Al₂Cu₂TeSe₃ (space group C2) was studied in HSE06 hybrid DFT, where its formation energy equals -0.72 eV per atom.
Within r2SCAN meta-GGA, vanadium oxysulfate (space group P2₁/c) is found to have a formation energy of -1.91 eV per atom. Experimentally, VO(SO4) (phase not stated) has a formation enthalpy of -1309 kJ/mol (298 K).
Mn3Ni2Cu (space group P-3m1) was studied in r2SCAN meta-GGA, where its formation energy equals -0.18 eV per atom.
Ru₃Ti₂Sc (space group P-3m1) was studied in r2SCAN meta-GGA, where its formation energy equals -0.76 eV per atom.
lithium zinc niobate (space group Imma) was studied in r2SCANh, where its formation energy equals -2.40 eV per atom.
BeB₂O₄ (space group P-1) was studied in r2SCAN meta-GGA, where its formation energy equals -2.68 eV per atom.
LiScC₂N₄ (space group C2/m) was studied in HSE06 hybrid DFT, where its formation energy equals -0.75 eV per atom.
Within r2SCAN+rVV10, gold monosulfide (space group I4₁/a) is found to have a formation energy of -0.04 eV per atom.
Within HSE06 hybrid DFT, NbHfGaO₆ (space group Pc) is found to have a formation energy of -2.80 eV per atom.
cobalt ditelluride (space group Pnma) was studied in r2SCAN meta-GGA, where its formation energy equals -0.13 eV per atom. Experiment gives CoTe2 (Pnnm) a formation enthalpy of -19.5 kcal/mol (measured at 603-723 K, corrected to 298 K with estimated heat capacity change, emf cell).
Within HSEsol, NiBe₂O₃ (space group P4₂/mmc) is found to have a formation energy of -2.38 eV per atom.
Within r2SCAN+rVV10, Mg2GeS4 (space group Pnma) is found to have a formation energy of -1.18 eV per atom.
Within HSE06 hybrid DFT, SnSr₆O₈ (space group Fm-3m) is found to have a formation energy of -2.59 eV per atom.
B2 nickel beryllide was studied in r2SCAN meta-GGA, where its formation energy equals -0.46 eV per atom.
Within r2SCAN meta-GGA, LiBTe₂ (space group I-42d) is found to have a formation energy of -0.27 eV per atom.
AlSbSe₃ (space group Cmc2₁) was studied in rev-vdW-DF2, where its formation energy equals -0.54 eV per atom.